Compound	Symmetry	Theory	Result
BaMg₃Ag	P2₁/m, no. 11	DFT-r2SCAN	calculated bandgap energy 0.00 eV
Gd₂MgIrO₆	P2₁/c, no. 14	DFT-r2SCAN	μ_Gd 6.85 μ_B; μ_Ir -0.45 μ_B